Calculated properties

## MgC2S2O6F6 (space group R-3), holes
r²SCAN with spin–orbit coupling results
remark: The holes are so heavy that they may hop rather than move in bands, which the calculation assumes
900 K Seebeck coefficient when doped to 1e+18 carriers per cubic centimeter: 885 uV/K
900 K Seebeck coefficient when doped to 1e+19 carriers per cubic centimeter: 686 uV/K
900 K Seebeck coefficient when doped to 1e+20 carriers per cubic centimeter: 488 uV/K
900 K Seebeck coefficient when doped to 1e+21 carriers per cubic centimeter: 286 uV/K

## NaLi5Sn4 (space group R3m), conduction-band electrons
HSE06 with spin–orbit coupling results
900 K Seebeck coefficient when doped to 1e+18 carriers per cubic centimeter: -21 uV/K
900 K Seebeck coefficient when doped to 1e+19 carriers per cubic centimeter: -21 uV/K
900 K Seebeck coefficient when doped to 1e+20 carriers per cubic centimeter: -21 uV/K
900 K Seebeck coefficient when doped to 1e+21 carriers per cubic centimeter: -20 uV/K

## HgGeSe (space group C2/m), holes in the valence band
HSE06 with spin–orbit coupling results
900 K Seebeck coefficient when doped to 1e+18 carriers per cubic centimeter: -37 uV/K
900 K Seebeck coefficient when doped to 1e+19 carriers per cubic centimeter: -37 uV/K
900 K Seebeck coefficient when doped to 1e+20 carriers per cubic centimeter: -32 uV/K
900 K Seebeck coefficient when doped to 1e+21 carriers per cubic centimeter: 20 uV/K

## PrAsS (space group Pnma), holes in the valence band
r²SCAN with spin–orbit coupling results
remark: The undoped crystal's own electrons and holes change the coefficient by 10 μV/K or more up to 10¹⁸ per cm³ at 300 K, up to 10¹⁹ at 600 K and up to 10²⁰ at 900 K, and the second set's often at heavier doping and lower temperature too. Those values, of which some even have their sign reversed, hang on the gap, and on giving electrons and holes the same relaxation time. r2SCAN usually makes a gap too narrow. In the DFT code and without spin-orbit coupling, HSE06 gives these bands a gap of 0.05 eV
900 K Seebeck coefficient when doped to 1e+18 carriers per cubic centimeter: -62 uV/K
900 K Seebeck coefficient when doped to 1e+19 carriers per cubic centimeter: -31 uV/K
900 K Seebeck coefficient when doped to 1e+20 carriers per cubic centimeter: 90 uV/K
900 K Seebeck coefficient when doped to 1e+21 carriers per cubic centimeter: 73 uV/K

## Y4N2Se2S (space group C2/m), conduction-band electrons
HSE06 with spin–orbit coupling results
900 K Seebeck coefficient when doped to 1e+18 carriers per cubic centimeter: -673 uV/K
900 K Seebeck coefficient when doped to 1e+19 carriers per cubic centimeter: -475 uV/K
900 K Seebeck coefficient when doped to 1e+20 carriers per cubic centimeter: -276 uV/K
900 K Seebeck coefficient when doped to 1e+21 carriers per cubic centimeter: -80 uV/K

## MgB2C2 (space group Pnnm), holes in the valence band
r²SCAN with spin–orbit coupling results
900 K Seebeck coefficient when doped to 1e+18 carriers per cubic centimeter: 684 uV/K
900 K Seebeck coefficient when doped to 1e+19 carriers per cubic centimeter: 487 uV/K
900 K Seebeck coefficient when doped to 1e+20 carriers per cubic centimeter: 298 uV/K
900 K Seebeck coefficient when doped to 1e+21 carriers per cubic centimeter: 154 uV/K

## Ba3Ga2HfO8 (space group P-3m1), conduction-band electrons
HSE06 with spin–orbit coupling results
900 K Seebeck coefficient when doped to 1e+18 carriers per cubic centimeter: -524 uV/K
900 K Seebeck coefficient when doped to 1e+19 carriers per cubic centimeter: -327 uV/K
900 K Seebeck coefficient when doped to 1e+20 carriers per cubic centimeter: -148 uV/K

## SbO2 (space group Pna2_1), conduction-band electrons
HSE06 with spin–orbit coupling results
900 K Seebeck coefficient when doped to 1e+18 carriers per cubic centimeter: -652 uV/K
900 K Seebeck coefficient when doped to 1e+19 carriers per cubic centimeter: -454 uV/K
900 K Seebeck coefficient when doped to 1e+20 carriers per cubic centimeter: -258 uV/K
900 K Seebeck coefficient when doped to 1e+21 carriers per cubic centimeter: -87 uV/K

## CdSnSbAs (space group Cc), holes in the valence band
r²SCAN with spin–orbit coupling results
remark: The undoped crystal's own electrons and holes change the coefficient by 10 μV/K or more up to 10¹⁹ per cm³ at 300 K, up to 10¹⁹ at 600 K and up to 10²⁰ at 900 K, and the second set's often at heavier doping and lower temperature too. Those values, of which some even have their sign reversed, hang on the gap, and on giving electrons and holes the same relaxation time. r2SCAN usually makes a gap too narrow. HSE06 gives these bands a gap of 0.09 eV
900 K Seebeck coefficient when doped to 1e+18 carriers per cubic centimeter: -49 uV/K
900 K Seebeck coefficient when doped to 1e+19 carriers per cubic centimeter: 46 uV/K
900 K Seebeck coefficient when doped to 1e+20 carriers per cubic centimeter: 197 uV/K
900 K Seebeck coefficient when doped to 1e+21 carriers per cubic centimeter: 93 uV/K

## InGa3O6 (space group Cm), holes in the valence band
HSE06 with spin–orbit coupling results
900 K Seebeck coefficient when doped to 1e+18 carriers per cubic centimeter: 804 uV/K
900 K Seebeck coefficient when doped to 1e+19 carriers per cubic centimeter: 605 uV/K
900 K Seebeck coefficient when doped to 1e+20 carriers per cubic centimeter: 407 uV/K
900 K Seebeck coefficient when doped to 1e+21 carriers per cubic centimeter: 213 uV/K

## TeSe2O6 (space group P21/c), electrons
r²SCAN with spin–orbit coupling results
900 K Seebeck coefficient when doped to 1e+18 carriers per cubic centimeter: -648 uV/K
900 K Seebeck coefficient when doped to 1e+19 carriers per cubic centimeter: -452 uV/K
900 K Seebeck coefficient when doped to 1e+20 carriers per cubic centimeter: -267 uV/K
900 K Seebeck coefficient when doped to 1e+21 carriers per cubic centimeter: -124 uV/K

## YO(OH) (space group P2_1/m), holes in the valence band
HSE06 with spin–orbit coupling results
900 K Seebeck coefficient when doped to 1e+18 carriers per cubic centimeter: 745 uV/K
900 K Seebeck coefficient when doped to 1e+19 carriers per cubic centimeter: 546 uV/K
900 K Seebeck coefficient when doped to 1e+20 carriers per cubic centimeter: 350 uV/K
900 K Seebeck coefficient when doped to 1e+21 carriers per cubic centimeter: 172 uV/K

## Zr2Ni2GaSb (space group I-42d), holes in the valence band
HSE06 with spin–orbit coupling results
900 K Seebeck coefficient when doped to 1e+18 carriers per cubic centimeter: -183 uV/K
900 K Seebeck coefficient when doped to 1e+19 carriers per cubic centimeter: 239 uV/K
900 K Seebeck coefficient when doped to 1e+20 carriers per cubic centimeter: 380 uV/K
900 K Seebeck coefficient when doped to 1e+21 carriers per cubic centimeter: 193 uV/K

## CaGaAlSe4 (space group P4/nbm), conduction-band electrons
r²SCAN with spin–orbit coupling results
900 K Seebeck coefficient when doped to 1e+18 carriers per cubic centimeter: -643 uV/K
900 K Seebeck coefficient when doped to 1e+19 carriers per cubic centimeter: -447 uV/K
900 K Seebeck coefficient when doped to 1e+20 carriers per cubic centimeter: -265 uV/K
900 K Seebeck coefficient when doped to 1e+21 carriers per cubic centimeter: -114 uV/K

## Nb2Be17 (space group R-3m), holes in the valence band
r²SCAN with spin–orbit coupling results
remark: The undoped crystal's own electrons and holes change the coefficient by 10 μV/K or more up to 10²¹ per cm³ at 300 K, up to 10²¹ at 600 K and up to 10²¹ at 900 K, and the second set's often at heavier doping and lower temperature too. Those values hang on the overlap, and on giving electrons and holes the same relaxation time
900 K Seebeck coefficient when doped to 1e+18 carriers per cubic centimeter: 11 uV/K
900 K Seebeck coefficient when doped to 1e+19 carriers per cubic centimeter: 11 uV/K
900 K Seebeck coefficient when doped to 1e+20 carriers per cubic centimeter: 10 uV/K
900 K Seebeck coefficient when doped to 1e+21 carriers per cubic centimeter: 6 uV/K

## ilmenite-type MgSiO3, holes in the valence band
r²SCAN with spin–orbit coupling results
900 K Seebeck coefficient when doped to 1e+18 carriers per cubic centimeter: 908 uV/K
900 K Seebeck coefficient when doped to 1e+19 carriers per cubic centimeter: 710 uV/K
900 K Seebeck coefficient when doped to 1e+20 carriers per cubic centimeter: 512 uV/K
900 K Seebeck coefficient when doped to 1e+21 carriers per cubic centimeter: 314 uV/K

## Ga2TiO5 (space group C2/c), conduction-band electrons
r²SCAN with spin–orbit coupling results
900 K Seebeck coefficient when doped to 1e+18 carriers per cubic centimeter: -729 uV/K
900 K Seebeck coefficient when doped to 1e+19 carriers per cubic centimeter: -531 uV/K
900 K Seebeck coefficient when doped to 1e+20 carriers per cubic centimeter: -332 uV/K
900 K Seebeck coefficient when doped to 1e+21 carriers per cubic centimeter: -137 uV/K

## BaSrBiSbO6 (space group R3), electrons
HSE06 with spin–orbit coupling results
900 K Seebeck coefficient when doped to 1e+18 carriers per cubic centimeter: -661 uV/K
900 K Seebeck coefficient when doped to 1e+19 carriers per cubic centimeter: -463 uV/K
900 K Seebeck coefficient when doped to 1e+20 carriers per cubic centimeter: -272 uV/K
900 K Seebeck coefficient when doped to 1e+21 carriers per cubic centimeter: -117 uV/K

## xenotime-type HoAsO4, conduction-band electrons
r²SCAN with spin–orbit coupling results
900 K Seebeck coefficient when doped to 1e+18 carriers per cubic centimeter: -538 uV/K
900 K Seebeck coefficient when doped to 1e+19 carriers per cubic centimeter: -341 uV/K
900 K Seebeck coefficient when doped to 1e+20 carriers per cubic centimeter: -160 uV/K

## AgMgGaF6 (space group P-31c), holes in the valence band
HSE06 with spin–orbit coupling results
remark: The holes are so heavy that they may hop rather than move in bands, which the calculation assumes
900 K Seebeck coefficient when doped to 1e+18 carriers per cubic centimeter: 867 uV/K
900 K Seebeck coefficient when doped to 1e+19 carriers per cubic centimeter: 668 uV/K
900 K Seebeck coefficient when doped to 1e+20 carriers per cubic centimeter: 470 uV/K
900 K Seebeck coefficient when doped to 1e+21 carriers per cubic centimeter: 270 uV/K

## Y4SnTe4 (space group C2/m), holes in the valence band
r²SCAN with spin–orbit coupling results
remark: The undoped crystal's own electrons and holes change the coefficient by 10 μV/K or more up to 10²⁰ per cm³ at 300 K, up to 10²⁰ at 600 K and up to 10²⁰ at 900 K, and the second set's often at heavier doping and lower temperature too. Those values, of which some even have their sign reversed, hang on the overlap, and on giving electrons and holes the same relaxation time. r2SCAN can close a real gap. HSE06 gives these bands no gap
900 K Seebeck coefficient when doped to 1e+18 carriers per cubic centimeter: -51 uV/K
900 K Seebeck coefficient when doped to 1e+19 carriers per cubic centimeter: -50 uV/K
900 K Seebeck coefficient when doped to 1e+20 carriers per cubic centimeter: -30 uV/K
900 K Seebeck coefficient when doped to 1e+21 carriers per cubic centimeter: 46 uV/K

## Sr3Ga2As4 (space group C2/c), conduction-band electrons
r²SCAN with spin–orbit coupling results
remark: The undoped crystal's own electrons and holes change the coefficient by 10 μV/K or more up to 10¹⁸ per cm³ at 900 K, and the second set's often at heavier doping and lower temperature too. Those values hang on the gap, and on giving electrons and holes the same relaxation time. r2SCAN usually makes a gap too narrow. HSE06 gives these bands a gap of 1.31 eV
900 K Seebeck coefficient when doped to 1e+18 carriers per cubic centimeter: -648 uV/K
900 K Seebeck coefficient when doped to 1e+19 carriers per cubic centimeter: -479 uV/K
900 K Seebeck coefficient when doped to 1e+20 carriers per cubic centimeter: -291 uV/K
900 K Seebeck coefficient when doped to 1e+21 carriers per cubic centimeter: -136 uV/K

## LiUO2(AsO4)·4H2O (space group P4/n), conduction-band electrons
HSE06 with spin–orbit coupling results
remark: The electrons are so heavy that they may hop rather than move in bands, which the calculation assumes
900 K Seebeck coefficient when doped to 1e+18 carriers per cubic centimeter: -857 uV/K
900 K Seebeck coefficient when doped to 1e+19 carriers per cubic centimeter: -658 uV/K
900 K Seebeck coefficient when doped to 1e+20 carriers per cubic centimeter: -460 uV/K
900 K Seebeck coefficient when doped to 1e+21 carriers per cubic centimeter: -260 uV/K

## Ga3O3(PO4) (space group R3m), conduction-band electrons
r²SCAN with spin–orbit coupling results
900 K Seebeck coefficient when doped to 1e+18 carriers per cubic centimeter: -505 uV/K
900 K Seebeck coefficient when doped to 1e+19 carriers per cubic centimeter: -309 uV/K
900 K Seebeck coefficient when doped to 1e+20 carriers per cubic centimeter: -133 uV/K